crystal	space group	system	functional	remark	binding energy (positive for attraction) [eV]
Mo	Im-3m	W-H pair (W on Mo's site and interstitial H), 108-site supercell, 1.84 Å apart, sharing 2 host neighbours, H beside 3 Mo	RPBE on rescaled r2SCAN geometries	not checked against measurements	-0.070